Calculated properties

Compound  Space group  System  Functional  Remark  Result
alpha-Ga2O3  R-3c  Na on Ga's site, charge -2, no free-carrier scattering, 1e20 defects/cm³, averaged over directions  PBEsol (partly with r²SCAN force constants) + T-matrix and Boltzmann transport  the same calculation in r2SCAN missed its lab check on dopants that give free carriers; the defect's scattering is probably a little low  lattice thermal conductivity at room temperature with defect scattering from force-constant changes only 14.0 W/m-K
4H-SiC  P6<sub>3</sub>mc, no. 186  Rh replacing Si (Rh<sub>Si</sub>), polytype 4H, site Si_h, q = +1, N<sub>def</sub> = 1E20 cm^-3, carrier scattering excluded, direction-averaged  HSE06 (partly with r²SCAN force constants) + T-matrix and Boltzmann transport  the same calculation in r2SCAN missed its lab check on dopants that give free carriers; from a small supercell, whose images affect the defect strongly  phonon thermal conductivity at room temperature with the defect's mass mismatch but unchanged force constants 192 W/m-K
sapphire (Al<sub>2</sub>O<sub>3</sub>)  -  N replacing O (N<sub>O</sub>), defect charge +5, off-center N resembling an interstitial next to a vacancy, scattering by free carriers excluded, 1e20 defects per cm³, mean over crystal directions  HSE06 (partly with r²SCAN force constants) + T-matrix and Boltzmann transport  the same calculation in r2SCAN missed its lab check on dopants that give free carriers  phonon thermal conductivity at room temperature with the defect's mass mismatch but unchanged force constants 37.3 W/m-K
InN  -  interstitial H atom (H<sub>i</sub>), defects of charge +1 at 1×10²⁰ cm⁻³, no scattering by free electrons or holes, mean over crystal directions  HSE06 (partly with r²SCAN force constants) + T-matrix and Boltzmann transport  the same calculation in r2SCAN missed its lab check on dopants that give free carriers; the defect's scattering is probably a little low; from a small supercell, whose images affect the defect strongly; rough, as an atom is too loosely held to be harmonic  lattice thermal conductivity at room temperature with defect scattering from force-constant changes only (defect mass neglected) 68.8 W/m-K
bixbyite In2O3  Ia-3  interstitial Cu, charge +1, no free-carrier scattering, 1e20 defects/cm³  r²SCAN + T-matrix and Boltzmann transport  this method missed its lab check on dopants that give free carriers; the defect's scattering is probably a little low; rough, as an atom is too loosely held to be harmonic  lattice thermal conductivity at room temperature with defect scattering from force-constant changes only (defect mass neglected) 7.42 W/m-K
GaP  -  interstitial H atom (H<sub>i</sub>), q = +1, n<sub>def</sub> = 1 × 10²⁰ cm⁻³, no scattering by free carriers  r²SCAN + T-matrix and Boltzmann transport  this method missed its lab check on dopants that give free carriers; the defect's scattering is probably a little low; rough, as an atom is too loosely held to be harmonic  lattice thermal conductivity at room temperature with defect scattering from force-constant changes only (defect mass neglected) 35.9 W/m-K
AlN  -  H replacing N (H<sub>N</sub>), defect charge -2, off-center H resembling an interstitial next to a vacancy, scattering by free carriers excluded, 1e20 defects per cm³, mean over crystal directions  r²SCAN + T-matrix and Boltzmann transport  this method missed its lab check on dopants that give free carriers; its structure depends on the supercell's size  phonon thermal conductivity at room temperature with the defect's mass mismatch but unchanged force constants 325 W/m-K
InP  -  Cl replacing P (Cl<sub>P</sub>), +2 charge state, excluding phonon scattering by free carriers  HSE06 (partly with r²SCAN force constants) + T-matrix and Boltzmann transport  the same calculation in r2SCAN missed its lab check on dopants that give free carriers; the defect's scattering is probably a little low  300 K lattice thermal conductivity at a defect density of 1E17 cm-3 70.6 W/m-K; lattice thermal conductivity κ<sub>L</sub> (300 K, 1e18 defects/cm³) 63.4 W/m-K; phonon thermal conductivity at room temperature and a defect density of 1 × 10¹⁹ cm⁻³ 42.0 W/m-K; 300 K lattice thermal conductivity at a defect density of 1E20 cm-3 20.6 W/m-K; lattice thermal conductivity at room temperature for a defect concentration of 1 × 10²¹ cm⁻³ 9.12 W/m-K
α-BeO  -  interstitial H atom (H<sub>i</sub>), q = -1, n<sub>def</sub> = 1 × 10²⁰ cm⁻³, no scattering by free carriers  HSE06 (partly with r²SCAN force constants) + T-matrix and Boltzmann transport  the same calculation in r2SCAN missed its lab check on dopants that give free carriers; the defect's scattering is probably a little low  in-plane (⊥ c) lattice thermal conductivity at room temperature 205 W/m-K; κ<sub>ph</sub>(300 K) along c 213 W/m-K
AlAs  -  F replacing As (F<sub>As</sub>), q = +2, F relaxed off-site, no electron–phonon scattering, defect density 1e20 cm⁻³  PBEsol (partly with r²SCAN force constants) + T-matrix and Boltzmann transport  the same calculation in r2SCAN missed its lab check on dopants that give free carriers; the defect's scattering is probably a little low  lattice thermal conductivity κ<sub>L</sub> at room temperature for a boundary mean free path of 20 nm 4.97 W/m-K; lattice thermal conductivity κ<sub>L</sub> at room temperature for a boundary mean free path of 100 nm 8.57 W/m-K; lattice thermal conductivity κ<sub>L</sub> at room temperature for a boundary mean free path of 1000 nm 13.8 W/m-K
tetragonal rutile SnO<sub>2</sub>  -  Sb replacing Sn (Sb<sub>Sn</sub>), defects of charge +1 at 1×10²⁰ cm⁻³, no scattering by free electrons or holes, mean over crystal directions  PBEsol (partly with r²SCAN force constants) + T-matrix and Boltzmann transport  the same calculation in r2SCAN missed its lab check on dopants that give free carriers  phonon thermal conductivity at room temperature with the defect's mass mismatch but unchanged force constants 38.4 W/m-K
GaN  -  Bi replacing Ga (Bi<sub>Ga</sub>), defect charge q = 0, n<sub>def</sub> = 1 × 10^20 cm^-3, orientation-averaged  HSE06 (partly with r²SCAN force constants) + T-matrix and Boltzmann transport  the same calculation in r2SCAN missed its lab check  phonon thermal conductivity at room temperature with the defect's mass mismatch but unchanged force constants 106 W/m-K; lattice thermal conductivity at room temperature with defect scattering from force-constant changes only 98.1 W/m-K
C  Fd-3m  interstitial O, neutral, 1e20 defects/cm³  HSE06 (partly with r²SCAN force constants) + T-matrix and Boltzmann transport  the same calculation in r2SCAN missed its lab check; from a small supercell, whose images affect the defect strongly  lattice thermal conductivity κ<sub>L</sub> at room temperature for a boundary mean free path of 20 nm 68.2 W/m-K; lattice thermal conductivity κ<sub>L</sub> at room temperature for a boundary mean free path of 100 nm 209 W/m-K; lattice thermal conductivity κ<sub>L</sub> at room temperature for a boundary mean free path of 1000 nm 527 W/m-K
rutile GeO<sub>2</sub>  -  Ga replacing Ge (Ga<sub>Ge</sub>), defects of charge -1 at 1×10²⁰ cm⁻³, no scattering by free electrons or holes, mean over crystal directions  HSE06 (partly with r²SCAN force constants) + T-matrix and Boltzmann transport  the same calculation in r2SCAN missed its lab check on dopants that give free carriers; the defect's scattering is probably a little low  lattice thermal conductivity at room temperature with defect scattering from force-constant changes only 50.1 W/m-K
GaAs  -  interstitial Li atom (Li<sub>i</sub>), +1 charge state, excluding phonon scattering by free carriers  PBEsol (partly with r²SCAN force constants) + T-matrix and Boltzmann transport  the same calculation in r2SCAN missed its lab check on dopants that give free carriers; the defect's scattering is probably a little low  300 K lattice thermal conductivity at a defect density of 1E17 cm-3 35.9 W/m-K; lattice thermal conductivity κ<sub>L</sub> (300 K, 1e18 defects/cm³) 35.9 W/m-K; phonon thermal conductivity at room temperature and a defect density of 1 × 10¹⁹ cm⁻³ 35.2 W/m-K; 300 K lattice thermal conductivity at a defect density of 1E20 cm-3 30.8 W/m-K; lattice thermal conductivity at room temperature for a defect concentration of 1 × 10²¹ cm⁻³ 19.9 W/m-K
Si  -  substitutional Ta impurity (Ta<sub>Si</sub>), uncharged, spin magnetic moment 1 μ<sub>B</sub>  r²SCAN + T-matrix and Boltzmann transport  this method missed its lab check; leaves out scattering by the defect's spin or reorientation; rough, as it's largely extrapolated to long waves; rough, as its electronic state depends on the k-points; sensitive to a small gap between the defect's levels  lattice thermal conductivity at room temperature for a defect concentration of 1 × 10²¹ cm⁻³ 13.9 W/m-K
ZnInGaO4  R3m  Zr on Zn's site, ordered model, charge +2, no free-carrier scattering, averaged over directions  PBEsol (partly with r²SCAN force constants) + T-matrix and Boltzmann transport  the same calculation in r2SCAN missed its lab check on dopants that give free carriers; the defect's scattering is probably a little low; the real, disordered material conducts heat much less well  300 K lattice thermal conductivity at a defect density of 1E17 cm-3 23.2 W/m-K; lattice thermal conductivity κ<sub>L</sub> (300 K, 1e18 defects/cm³) 23.2 W/m-K; phonon thermal conductivity at room temperature and a defect density of 1 × 10¹⁹ cm⁻³ 22.9 W/m-K; 300 K lattice thermal conductivity at a defect density of 1E20 cm-3 20.6 W/m-K; lattice thermal conductivity at room temperature for a defect concentration of 1 × 10²¹ cm⁻³ 13.3 W/m-K
cubic BAs  -  interstitial C atom (C<sub>i</sub>), defect charge +1, spin moment 1 μ<sub>B</sub>, phonon-electron scattering not included  PBEsol (partly with r²SCAN force constants) + T-matrix and Boltzmann transport  the same calculation in r2SCAN missed its lab check on dopants that give free carriers; leaves out scattering by the defect's spin or reorientation; from a small supercell, whose images affect the defect strongly  300 K lattice thermal conductivity at a defect density of 1E17 cm-3 1240 W/m-K; lattice thermal conductivity κ<sub>L</sub> (300 K, 1e18 defects/cm³) 1080 W/m-K; phonon thermal conductivity at room temperature and a defect density of 1 × 10¹⁹ cm⁻³ 545 W/m-K; 300 K lattice thermal conductivity at a defect density of 1E20 cm-3 149 W/m-K; lattice thermal conductivity at room temperature for a defect concentration of 1 × 10²¹ cm⁻³ 45.8 W/m-K
β-Si<sub>3</sub>N<sub>4</sub>  -  Mg replacing Si (Mg<sub>Si</sub>), defects of charge -2 at 1×10²⁰ cm⁻³, no scattering by free electrons or holes, mean over crystal directions  HSE06 (partly with r²SCAN force constants) + T-matrix and Boltzmann transport  the same calculation in r2SCAN missed its lab check on dopants that give free carriers; the defect's scattering is probably a little low; this method makes the pure crystal's conductivity far too high  lattice thermal conductivity at room temperature with defect scattering from force-constant changes only 103 W/m-K
zinc-blende BP  F-43m  interstitial Cu, charge +1, no free-carrier scattering, 1e20 defects/cm³  PBEsol (partly with r²SCAN force constants) + T-matrix and Boltzmann transport  the same calculation in r2SCAN missed its lab check on dopants that give free carriers  lattice thermal conductivity at room temperature with defect scattering from force-constant changes only (defect mass neglected) 305 W/m-K
diamond-cubic Ge  Fd-3m  interstitial Fe, charge +1, 3 unpaired electrons, no free-carrier scattering  r²SCAN + T-matrix and Boltzmann transport  this method missed its lab check on dopants that give free carriers; leaves out scattering by the defect's spin or reorientation; rough, as its electronic state depends on the k-points; rough, as an atom is too loosely held to be harmonic  300 K lattice thermal conductivity at a defect density of 1E17 cm-3 60.1 W/m-K; lattice thermal conductivity κ<sub>L</sub> (300 K, 1e18 defects/cm³) 58.7 W/m-K; phonon thermal conductivity at room temperature and a defect density of 1 × 10¹⁹ cm⁻³ 52.0 W/m-K; 300 K lattice thermal conductivity at a defect density of 1E20 cm-3 33.2 W/m-K; lattice thermal conductivity at room temperature for a defect concentration of 1 × 10²¹ cm⁻³ 13.0 W/m-K
BN  F-43m, no. 216  Sb replacing B (Sb<sub>B</sub>), charge state +1, 1 unpaired electron, free-carrier scattering neglected, defect concentration 1 × 10²⁰ cm⁻³  HSE06 (partly with r²SCAN force constants) + T-matrix and Boltzmann transport  the same calculation in r2SCAN missed its lab check on dopants that give free carriers; the defect's scattering is probably a little low; leaves out scattering by the defect's spin or reorientation; from a small supercell, whose images affect the defect strongly  lattice thermal conductivity at room temperature with defect scattering from force-constant changes only 406 W/m-K
CdTe  -  Zn replacing Cd (Zn<sub>Cd</sub>), charge q = 0, n<sub>def</sub> = 1×10²⁰ cm⁻³  PBEsol (partly with r²SCAN force constants) + T-matrix and Boltzmann transport  the same calculation in r2SCAN missed its lab check; a lower structure may have been missed; this charge state may not be the stable one  phonon thermal conductivity at room temperature with the defect's mass mismatch but unchanged force constants 5.92 W/m-K; lattice thermal conductivity at room temperature with defect scattering from force-constant changes only 5.86 W/m-K
zinc-blende GeSi  F-43m  Nb on Ge's site, ordered model, charge +1, Nb relaxed off the site, no free-carrier scattering, 1e20 defects/cm³  HSE06 (partly with r²SCAN force constants) + T-matrix and Boltzmann transport  the same calculation in r2SCAN missed its lab check on dopants that give free carriers; from a small supercell, whose images affect the defect strongly; the real, disordered material conducts heat much less well  lattice thermal conductivity κ<sub>L</sub> at room temperature for a boundary mean free path of 20 nm 7.44 W/m-K; lattice thermal conductivity κ<sub>L</sub> at room temperature for a boundary mean free path of 100 nm 14.3 W/m-K; lattice thermal conductivity κ<sub>L</sub> at room temperature for a boundary mean free path of 1000 nm 25.3 W/m-K
monoclinic HfO<sub>2</sub>  -  P replacing O (P<sub>O</sub>), 1×10²⁰ cm⁻³ defects of net charge +5, phosphorus displaced on relaxation to a quasi-interstitial position by the empty threefold oxygen site, scattering by free electrons and holes omitted, a-axis shortest and c-axis longest  r²SCAN + T-matrix and Boltzmann transport  this method missed its lab check on dopants that give free carriers; the defect's scattering is probably a little low; the host's anharmonic force constants fit less well than usual  lattice thermal conductivity along the a axis at room temperature 8.89 W/m-K; κ<sub>ph</sub> (∥ b, T = 300 K) 9.57 W/m-K; lattice thermal conductivity perpendicular to the ab plane at room temperature 7.81 W/m-K